HSE06 hybrid DFT run on Cs2PdAuO4 [Amm2], (010) surface, 10.4 Å film finished: work function = 4.2 eV
r2SCAN meta-GGA run on BaMg2Sn2 [No. 129], (100)-oriented surface, 9.7 Å thick finished: work function = 3.5 eV
r2SCAN+rVV10 run on Ni7GaP2 [No. 139], (100)-oriented surface, 5.4 Å thick finished: work function = 4.7 eV
DFT (PBEsol) run on ZrRuPdGa [No. 119], (100)-oriented surface, 8.4 Å thick finished: work function = 4.1 eV
r2SCAN meta-GGA run on BaCoSi2 [No. 59], (100)-oriented surface, 7.7 Å thick finished: work function = 2.8 eV
r2SCAN meta-GGA run on Sc6O5 [No. 12], (010)-oriented surface, 4.7 Å thick finished: work function = 2.9 eV
r2SCAN meta-GGA run on RuIrNi2Al4 [No. 166], (11-20)-oriented surface, 6.2 Å thick finished: work function = 4.9 eV
DFT (PBEsol) run on BaGa4 [No. 139], (100)-oriented surface, 9.1 Å thick finished: work function = 3.6 eV
WC run on CaRuCoSi2 [No. 119], (100)-oriented surface, 10.0 Å thick finished: work function = 3.9 eV
DFT-LDA run on TiCl2, Sc substituting for Ti in a sheet, 1 in 12 (remark: doubtful) finished: work function = 4.6 eV
r2SCAN meta-GGA run on WRhPt [No. 107], (100)-oriented surface, 6.9 Å thick finished: work function = 4.7 eV
r2SCAN+SOC run on MgY2Rh3 [No. 164], (10-10)-oriented surface, 8.1 Å thick finished: work function = 3.4 eV
MS-B86bl run on Nb2Mo [No. 139], (001)-oriented surface, 19.4 Å thick finished: work function = 3.6 eV
r2SCAN meta-GGA run on Y2ZrN3 [P-3m1], (10-10) surface, 11.6 Å film finished: work function = 3.4 eV
SG4 run on GaO [No. 44], (110)-oriented surface, 8.6 Å thick finished: work function = 4.9 eV
rev-vdW-DF2+U run on MnPtSe4 [No. 12], two-dimensional structure, layer count 2 (remark: not the ground state) finished: work function = 5.6 eV
HSE06 hybrid DFT run on Pd2InGa [No. 194], (11-20)-oriented surface, 8.3 Å thick finished: work function = 4.4 eV
DFT (PBEsol) run on Ti5In2Bi [No. 139], (100)-oriented surface, 10.4 Å thick finished: work function = 4.1 eV
DFT-LDA run on Ni2AuInSb [No. 156], (11-20)-oriented surface, 4.2 Å thick finished: work function = 4.7 eV
HSE06 hybrid DFT run on V5GaAl2, (100) film, about 9 Å thick ({110} on the underlying tetragonal axes), with Mg for the outermost Al finished: work function = 4.3 eV
HSE06 hybrid DFT run on TaPt2, film with its surfaces parallel to the (001) planes, ~8 Å thick ({11-20} of the parent hexagonal lattice) (remark: doubtful: this k-mesh is coarse for a metal) finished: work function = 3.9 eV
DFT (PBEsol) run on Pd2Te3 [No. 148], (11-20)-oriented surface, 10.6 Å thick finished: work function = 4.9 eV
r2SCAN meta-GGA run on BaMg2Ge2 [No. 139], (100)-oriented surface, 6.9 Å thick finished: work function = 3.5 eV
BEEF-vdW run on TaMoSe4 [No. 8], two-dimensional structure, layer count 2 (remark: doubtful) finished: work function = 5.5 eV
HSE06 hybrid DFT run on In3Te2 [No. 166], (11-20)-oriented surface, 8.6 Å thick finished: work function = 4.2 eV
HSE06 hybrid DFT run on PtNi5 [No. 123], (110)-oriented surface, 7.3 Å thick (remark: doubtful: the run may have ended in a false, metastable or unconverged electronic or spin state) finished: work function = 4.4 eV
HSE12s run on BaAuNiSn2, film with its surfaces parallel to the (100) planes, roughly 9 angstroms thick, using the ordered phase's crystallographic axes, outermost tin atoms replaced by indium finished: work function = 3.5 eV
r2SCAN meta-GGA run on CeRu4Sn6 [No. 121], (001)-oriented surface, 14.6 Å thick finished: work function = 4.7 eV
r2SCAN meta-GGA run on MgB [No. 166], (11-20)-oriented surface, 7.8 Å thick finished: work function = 4.0 eV
HSE06 hybrid DFT run on La3Al3Si [No. 44], (010)-oriented surface, 6.6 Å thick finished: work function = 3.3 eV
MVS run on ScPtGa [No. 62], (010)-oriented surface, 8.7 Å thick finished: work function = 4.4 eV
HSE06 hybrid DFT run on Zr2BN [No. 63], (001)-oriented surface, 12.7 Å thick finished: work function = 3.1 eV